Task: estimate the DFT-HSE06 result for BaCaV2O7 [Pnma].
Answer: calculated smallest valence-to-conduction band separation at the same k-point 4.86 eV and calculated electronic band gap Eg with SOC included 4.84 eV

Task: estimate the DFT-HSE06 result for LaWB4 [Pbam].
Answer: calculated smallest valence-to-conduction band separation at the same k-point 0.50 eV